Simulation summary

tetragonal Al2NiO4 (I4_1/amd), substitutional Zn impurity at the Ni site, sublattice concentration 1/4; DFT (PBEsol); electronic density of states near the Fermi level (within about 0.4 eV): 0.338 states/eV per atom; spin polarization ratio near the Fermi energy: -99.97 %; net spin magnetic moment per cell: 6 Bohr magnetons; maximum site-projected spin moment: 1.542 Bohr magnetons
tetragonal Pd6VSb (P4/mmm), neutral C interstitial defect, 32-atom simulation cell; DFT (PBEsol); electronic density of states near the Fermi level (within about 0.4 eV): 0.763 states/eV per atom; spin polarization ratio near the Fermi energy: 32.39 %; net spin magnetic moment per cell: 4.348 Bohr magnetons; maximum site-projected spin moment: 1.265 Bohr magnetons
orthorhombic PtWNb14 (Cmmm), neutral C interstitial defect, 32-atom simulation cell; r2SCAN meta-GGA; electronic density of states near the Fermi level (within about 0.4 eV): 0.875 states/eV per atom
monoclinic In2Au3Pd (C2/m); r2SCAN meta-GGA; electronic density of states near the Fermi level (within about 0.4 eV): 0.287 states/eV per atom
trigonal Sn3Zn6Ba2 (P31m), substitutional La impurity at the Ba site, sublattice concentration 1/6; r2SCAN+SOC; electronic density of states near the Fermi level (within about 0.4 eV): 0.232 states/eV per atom
orthorhombic VTiN (Cmmm); DFT (PBEsol); electronic density of states near the Fermi level (within about 0.4 eV): 0.716 states/eV per atom; E_mix (ref. Ti2N and V2N, both P42/mnm): -3.755 meV per atom
In3Se4 (R-3m), Re substituting for In (3-fold site), 1 in 12; rVV10; electronic density of states near the Fermi level (within about 0.4 eV): 0.301 states/eV per atom; spin polarization ratio near the Fermi energy: -7.19 %; net spin magnetic moment per cell: 1.541 Bohr magnetons; maximum site-projected spin moment: 0.994 Bohr magnetons
tetragonal BiPu2Sb (P4/mmm); HSE06 hybrid DFT; electronic density of states near the Fermi level (within about 0.4 eV): 0.649 states/eV per atom; spin polarization ratio near the Fermi energy: 82.60 %; maximum site-projected spin moment: 5.015 Bohr magnetons
CoNiInSb (Pmma); HSE06 hybrid DFT; electronic density of states near the Fermi level (within about 0.4 eV): 0.343 states/eV per atom; spin polarization ratio near the Fermi energy: -0.20 %; maximum site-projected spin moment: 1.610 Bohr magnetons
rhombohedral La3P2 (R-3m), neutral vacant La site (3-fold site), 35-atom simulation cell; DFT (PBEsol); electronic density of states near the Fermi level (within about 0.4 eV): 0.855 states/eV per atom
hexagonal Sc2SeS (P6_3/mmc), (11-20) surface plane, 3.7 Å thin film; HSE06 hybrid DFT; electronic density of states near the Fermi level (within about 0.4 eV): 0.500 states/eV per atom
tetragonal BiCa2As (P4/mmm), neutral Bi-on-As antisite defect, 32-atom simulation cell; HSE06 hybrid DFT; electronic density of states near the Fermi level (within about 0.4 eV): 0.298 states/eV per atom